DD-r2SCANH gives CdSmRaPSe2 (Cmcm, #63) (remark: 4f levels left out) an E_g^dir − E_g (DD-r2SCANH) of 0.10 eV. DD-r2SCANH predicts that wurtzite MgS (P63mc) has an E_g^dir − E_g (DD-r2SCANH) of 0.00 eV. DD-r2SCANH with spin-orbit coupling gives Ag2GeO3 (P212121, #19) an E_g^dir − E_g (DD-r2SCANH) of 0.02 eV. DD-r2SCANH gives brannerite-type V2MgO6 an E_g^dir − E_g (DD-r2SCANH) of 0.01 eV. DD-r2SCANH with spin-orbit coupling predicts that SnZrK2Te4 (P2/c, #13) has an E_g^dir − E_g (DD-r2SCANH) of 0.03 eV. DD-r2SCANH with spin-orbit coupling gives PdHgO2 (C2/m, #12) an E_g^dir − E_g (DD-r2SCANH) of 0.67 eV. DD-r2SCANH predicts that TiAlLiO4 (P4122, #91) has an E_g^dir − E_g (DD-r2SCANH) of 0.05 eV. DD-r2SCANH with spin-orbit coupling gives KMgTeCl (P21/c) an E_g^dir − E_g (DD-r2SCANH) of 0.03 eV. DD-r2SCANH with spin-orbit coupling predicts that AgCu2Na2KP2 (C2/m, #12) has an E_g^dir − E_g (DD-r2SCANH) of 0.05 eV. DD-r2SCANH with spin-orbit coupling predicts that LuLi2SiN3 (C2/m, #12) has an E_g^dir − E_g (DD-r2SCANH) of 0.00 eV. DD-r2SCANH with spin-orbit coupling predicts that kyawthuite (BiSbO4) has an E_g^dir − E_g (DD-r2SCANH) of 0.10 eV. DD-r2SCANH with spin-orbit coupling predicts that NbAcO4 (I41/a, #88) has an E_g^dir − E_g (DD-r2SCANH) of 0.07 eV. DD-r2SCANH with spin-orbit coupling predicts that SnIn2MgN4 (Pc, #7) has an E_g^dir − E_g (DD-r2SCANH) of 0.00 eV. DD-r2SCANH with spin-orbit coupling gives Zr2O(AsO4)2 (Cmce) an E_g^dir − E_g (DD-r2SCANH) of 0.00 eV. DD-r2SCANH with spin-orbit coupling predicts that Lu2Si2O7 (C2/m, #12) has an E_g^dir − E_g (DD-r2SCANH) of 0.00 eV. DD-r2SCANH with spin-orbit coupling predicts that W2AlCsO8 (Cmcm, #63) has an E_g^dir − E_g (DD-r2SCANH) of 0.11 eV. DD-r2SCANH with spin-orbit coupling gives orthorhombic SnSrO3 (Pnma, #62) an E_g^dir − E_g (DD-r2SCANH) of 0.04 eV. DD-r2SCANH with spin-orbit coupling predicts that In7Cd6Ag4Li3S20 (I-4, #82) has an E_g^dir − E_g (DD-r2SCANH) of 0.03 eV. DD-r2SCANH with spin-orbit coupling predicts that Na2Lu4Si8PN17 (P1) has an E_g^dir − E_g (DD-r2SCANH) of 0.66 eV. DD-r2SCANH gives Ti3Na2O7 (P21/m, #11) an E_g^dir − E_g (DD-r2SCANH) of 0.03 eV. DD-r2SCANH with spin-orbit coupling predicts that TiZrBa2S6 (Pc, #7) has an E_g^dir − E_g (DD-r2SCANH) of 0.02 eV. DD-r2SCANH with spin-orbit coupling gives UPb2O5 (C2/c, #15) an E_g^dir − E_g (DD-r2SCANH) of 0.08 eV. DD-r2SCANH with spin-orbit coupling gives YAP (AlYO3) an E_g^dir − E_g (DD-r2SCANH) of 0.00 eV. DD-r2SCANH with spin-orbit coupling gives MgKAs (P4/nmm, #129) an E_g^dir − E_g (DD-r2SCANH) of 0.04 eV. DD-r2SCANH with spin-orbit coupling predicts that K2Zn3H8 (Pc) has an E_g^dir − E_g (DD-r2SCANH) of 0.03 eV. DD-r2SCANH with spin-orbit coupling gives kesterite ZnAg2SiS4 an E_g^dir − E_g (DD-r2SCANH) of 0.16 eV. DD-r2SCANH with spin-orbit coupling gives ZnLi2SiC2 (I-42d, #122) an E_g^dir − E_g (DD-r2SCANH) of 0.00 eV. DD-r2SCANH with spin-orbit coupling gives Cd3MgSb8Si2Br16 (P3m1, #156) an E_g^dir − E_g (DD-r2SCANH) of 0.00 eV. DD-r2SCANH with spin-orbit coupling gives Lu2Ba3O5I2 (I4/mmm, #139) an E_g^dir − E_g (DD-r2SCANH) of 0.01 eV. DD-r2SCANH with spin-orbit coupling predicts that TiGe2O6 (Pbcn, #60) has an E_g^dir − E_g (DD-r2SCANH) of 0.23 eV. DD-r2SCANH with spin-orbit coupling gives Ga5AgSe8 (P-4, #81) an E_g^dir − E_g (DD-r2SCANH) of 0.00 eV. DD-r2SCANH with spin-orbit coupling gives LaNaTe2 (R-3m, #166) an E_g^dir − E_g (DD-r2SCANH) of 0.79 eV.